When oxygen interstitial (O_i) in amorphous Ga-Zn oxide with Ga:Zn = 2:1 (peroxide site, bond lengths at q = 0: O–Ga 1.85 and 1.97 Å on one end, O–Zn 2.03 Å and O–Ga 2.13 Å on the other) is calculated with HISS (remark: a learned potential made the glass; not checked against measurements, and a related check on crystals missed; a single hole may be bound too weakly; one site in one model), the effective electron correlation energy (U) is -2.16 eV.
We ran HISS on a substitutional nitrogen impurity (N_O) in an amorphous oxide of In and Ga in the atomic ratio 1:2 (at the oxygen site bound to gallium at 1.94 and 1.97 Å and to indium at 2.19 Å before defect formation) (remark: a learned potential made the glass; not checked against measurements, and a related check on crystals missed; a single hole may be bound too weakly; one site in one model) and found that its effective electron correlation energy (U) is 0.85 eV.
When O interstitial in 2:1:3 (In:Ga:Zn) amorphous In-Ga-Zn oxide (at a site where it rests at charge 0 as a peroxide ion, with O bonded to Zn at 2.14 Å, In at 2.27 Å, In at 2.34 Å, and O bonded to Zn at 2.06 Å, Zn at 2.07 Å, Ga at 2.23 Å) is calculated with HSE06 (remark: a learned potential made the glass; not checked against measurements, and a related check on crystals missed; a single hole may be bound too weakly; one site in one model; includes a lasting rearrangement of the glass), the effective electron correlation energy (U) is -1.02 eV.
When an O vacancy close to the interface between SiO$_2$ and 4H-SiC(11$\bar{2}$0) (2-coordinated site (all Si) in amorphous SiO$_2$, 4.9 Å away from interface 1) is calculated with r2SCAN (remark: one site in one model; not converged with the cell's size; the same calculation in HSE06 missed its lab check), the effective correlation energy U_eff at charge state +1 is -1.48 eV.
When substitutional N at the O site in a-InGaZnO with In:Ga:Zn = 1:2:1 (at the oxygen site bound to gallium at 1.82 and 1.90 Å and to indium at 2.20 Å before defect formation) is calculated with HSE06 (relaxed in HSE06) (remark: a learned potential made the glass; not checked against measurements, and a related check on crystals missed; one site in one model), the effective electron correlation energy (U) is -0.11 eV.
We ran TASK on the H interstitial near the SiO$_2$/Si(001) interface (model 2) (0.1 Å on the Si side of interface 2, coordinated by 2 Si at charge +1 and by 1 Si at charge -1) (remark: one site in one model; includes a wider rearrangement of the stack; the same calculation in HSE06 missed its lab check) and found that its effective correlation energy U_eff at charge state 0 is 0.37 eV.
When (O$_2$)_i in a-InGaZnO$_4$ (270 K/ps quench) (at a site beside a void where it rests at charge 0 as a triplet O2 molecule, with O bonded to In at 2.60 Å, and O bonded to Zn at 2.37 Å) is calculated with HSE06 (remark: a learned potential made the glass; not checked against measurements, and a related check on crystals missed; one site in one model), the effective electron correlation energy (U) is 0.47 eV.
When interstitial O near the interface of HfO$_2$/SiO$_2$ on Si(001) (in amorphous SiO$_2$, 1.1 Å from interface 1 (SiO$_2$ on the top Si(001) surface), bonded to 2 Si for q = 0 and 2 Si for q = -2) is calculated with TASK (remark: one site in one model; the defect moves or rebonds away from this site; not converged with the cell's size; its depth differs with its charge; the same calculation in HSE06 missed its lab check), the effective correlation energy U_eff at charge state -1 is -9.10 eV.